Simulation summary

r²SCAN predicts that In₈Bi [I4/mmm] has a volume of 27 Å³/atom. r²SCAN predicts that Hf₃V₈Al [R3m] has a volume of 16 Å³/atom. r²SCAN gives Mg₃RhAg₂In₃ [P-62m] a volume of 19 Å³/atom. r²SCAN gives NbNi₂P₂ [P-3m1] a volume of 13 Å³/atom. r²SCAN predicts that SnTcF6 [R-3] has a volume of 16 Å³/atom. r²SCAN gives Li₂BaSrH₆ [Fm-3m] a volume of 12 Å³/atom. r²SCAN gives MgHgSnS₄ [Imma] a volume of 22 Å³/atom. r2SCAN+U predicts that BaNiIrO₆ [P312] has a volume of 14 Å³/atom.